Computed values

crystal  symmetry  functional  remark  lowest plasmon resonance energy (max-conductivity or avg. polarization) [eV]
strontium platinum germanide (SrPtGe)  P213, cubic  r²SCAN, for the best-conducting or the mean polarisation  above a zero of ε1 at 0.49 eV that is too damped to count  12.11
A15 Nb3Ga  -  r²SCAN, for the best-conducting or the mean polarisation  above a zero of ε1 at 1.70 eV that is too damped to count  19.50
cobalt lead silicide (CoPbSi)  F-43m, cubic  r²SCAN, for the best-conducting or the mean polarisation  above a zero of ε1 at 1.36 eV that is too damped to count  15.14
MnCo5Ga2 intermetallic  I4/mmm, tetragonal  r²SCAN, for the best-conducting or the mean polarisation  above a zero of ε1 at 2.83 eV that is too damped to count  16.35